DFT results

## NH2 adsorbed on Ru(0001) precovered with 1.9 acac per nm², 1.59 nm² cell, acac: acetylacetonate
r2SCAN+rVV10//rev-vdW-DF2 results
remark: the same calculation in rev-vdW-DF2 missed its lab check on clean surfaces
E_form using NH3 gas and H2 gas as references: -0.78 eV